{"formula": "Σ27 (115)[1-10] symmetric tilt grain boundary in fluorite NiSi2", "xc": "r2SCAN", "smallest distance between two Ni atoms [Å]": 2.52, "nearest-neighbor Ni-Si distance (shortest) [Å]": 2.23, "smallest distance between two Si atoms [Å]": 2.39}
{"formula": "GaAs:S (F-43m, N_S = 6.9×10²⁰ cm⁻³, 3.12% of As sites)", "case": "periodic array of neutral dopants, at the undoped r2SCAN lattice, no spin-orbit coupling", "xc": "TASK on r2SCAN geometries", "remark": "not checked against measurements", "ratio of free-electron concentration to dopant concentration": 1}